Calculated properties

crystal & case & functional & remark & result \\
\hline
low-cristobalite SiO$_{2}$(101) covered with OCH$_{3}$ at an areal density of 4.9 nm⁻² & reacted EtSH (split into C3H8S (with CH3 from the slab, with no bond to the surface) and H (on O)), coverage 0.61 per nm² & r2SCAN on r2SCAN+rVV10 geometries & other products may be lower & shift of the vacuum level by the adsorbate (relative to the adsorbate-free surface) 0.06 eV \\
a-HfO$_{2}$ (6.7 F/nm²) & C atom (bonded to H and 3 F) of intact adsorbed CHF3, coverage 0.84 per nm² & r2SCAN ΔSCF on r2SCAN+rVV10 geometries & not checked against measurements; one small patch, and a learned potential made the glass; the surface is metastable, as it has a lower form; less sure, as electrons probably drifted into a level that the hole pulls down & core-level C 1s binding-energy shift (relative to C bonded to H and 3 F in gaseous CHF3) -0.53 eV; final-state (screening) part of the C 1s shift (relative to C bonded to H and 3 F in gaseous CHF3) -1.56 eV \\
alpha-Al$_{2}$O$_{3}$ & vacancy–C complex (Vac$_\text{O}$–C$_\text{Al}$), net spin 0 μB at charge +3 and 1 μB at charge +2, in a metastable form at charge +2 & HISS & it has rearranged away from the named sites; one charge is never the lowest (negative U); an unsure charge correction; from an extrapolated curve; such barriers missed their lab check, and real ones can be far lower & classical capture barrier from the configuration-coordinate curves (electron capture at charge +3) 1.28 eV \\
4H-SiC & Mo-for-Si substitution (Mo$_\text{Si}$), 4H polytype, charge -1, spin 3/2, on the quasi-cubic site of Si, about Cs symmetry, nucleus: Si with 4 C at 1.85 to 1.91 Å, 3.16 Å from the atom with the most spin, mean of 2 alike & r2SCAN on HSE06 geometries & the isotropic part lacks core polarization & isotropic ²⁹Si hyperfine coupling a -17.0 MHz; axial ²⁹Si hyperfine coupling b (A∥ = a + 2b) -0.78 MHz \\
ABC-type thermal Ru ALD on Ru(0001) (A = Ru(C$_{6}$H$_{6}$)(chd), B = HI, C = H$_{2}$) & doses: 10 Pa for 2 s then 100 Pa for 10 s then 100 Pa for 10 s, with 5 s purges, chd: 1,3-cyclohexadiene & a mean-field microkinetic model on r2SCAN+rVV10//rev-vdW-DF2 (worse than guessing on published processes) & this model missed its lab check; the model has no sink for the precursor's carbon, so any that stays limits growth; self-limited growth, with solid C favoured; growth that counts as self-limited may still rise with the dose & net Ru growth per cycle (300 °C) 0.16 atoms/nm² \\